Computed values

Crystal & Space group & lab value & Functional & Result \\
\hline
CaCu2Si2 & I4/mmm & - & DFT-r2SCAN & mass density 4.62 g/cc; energy relative to the most stable decomposition products -35 meV/atom; cohesive energy 4.27 eV per atom; N(EF) 0.29 per eV per atom \\
Mg4Sb2O9 & P-3c1 & - & DFT-r2SCAN & mass density 5.00 g/cc; energy relative to the most stable decomposition products -12 meV/atom; cohesive energy 4.86 eV per atom \\
Zr4Ni2N & Fd-3m & - & DFT-PBEsol & mass density 7.50 g/cc; energy relative to the most stable decomposition products 33 meV/atom; N(EF) 0.79 per eV per atom \\
Zn3BeS4 & R3m & - & r²SCAN+rVV10 & mass density 3.82 g/cc; energy relative to the most stable decomposition products 36 meV/atom; cohesive energy 3.66 eV per atom \\
ordered Mg0.2Cd0.8Te & I-4m2 & - & DFT-r2SCAN & mass density 5.28 g/cc; energy relative to the most stable decomposition products 1 meV/atom; cohesive energy 2.40 eV per atom \\
Tb32AgPo31 & Pm-3m & - & r²SCAN+rVV10 & mass density 9.67 g/cc; energy relative to the most stable decomposition products 54 meV/atom; N(EF) 0.57 per eV per atom \\
Sr8Hf7VN16 & C2/m & - & r²SCANh & mass density 8.25 g/cc; energy relative to the most stable decomposition products 87 meV/atom \\
trititanium pentoxide (Ti3O5) & C2/m & density 4.24 g/cm³ (298 K) & DFT-PBEsol & mass density 4.37 g/cc; energy relative to the most stable decomposition products 3 meV/atom; N(EF) 0.37 per eV per atom \\
tetragonal barium titanate & - & density 6.017 g/cm³ (theoretical (fully dense) density) & DFT-r2SCAN & mass density 5.97 g/cc; energy relative to the most stable decomposition products -39 meV/atom; cohesive energy 6.46 eV per atom \\
tribarium silicate (Ba3SiO5) & I4/mcm & - & DFT-r2SCAN & mass density 5.75 g/cc; energy relative to the most stable decomposition products -5 meV/atom; cohesive energy 5.93 eV per atom \\
BaCu4Ge2 & R-3m & - & DFT-r2SCAN & mass density 7.08 g/cc; energy relative to the most stable decomposition products 48 meV/atom; cohesive energy 3.85 eV per atom; N(EF) 0.33 per eV per atom \\
Ba2Mn2As2O & C2/m & - & DFT-r2SCAN & mass density 5.65 g/cc; energy relative to the most stable decomposition products -21 meV/atom; cohesive energy 4.25 eV per atom \\
LiTbO2 & Pnma & - & DFT-HSE06 & mass density 6.54 g/cc; energy relative to the most stable decomposition products -3 meV/atom \\
SrGe7P10 & P1 & - & DFT-PBEsol & mass density 3.98 g/cc; energy relative to the most stable decomposition products 60 meV/atom \\
β-tin tetraborate & - & density 4.44 g/cm³ (β, calculated from X-ray cell) & DFT-r2SCAN & mass density 4.44 g/cc; energy relative to the most stable decomposition products -1 meV/atom; cohesive energy 6.36 eV per atom \\
zinc hexafluorogermanate (ZnGeF6) & Fm-3m & - & DFT-r2SCAN & mass density 3.80 g/cc; energy relative to the most stable decomposition products 28 meV/atom; cohesive energy 3.95 eV per atom \\